Calculated properties

Calculations on K<sub>2</sub>BiInBr<sub>6</sub> (R3, no. 146) with r²SCAN+rVV10 yield an energy above hull of 71 meV/atom, a cohesive energy of 2.85 eV/atom, a density of 3.89 g/cm³ and a formation energy with spin-orbit coupling of -1.220 eV/atom.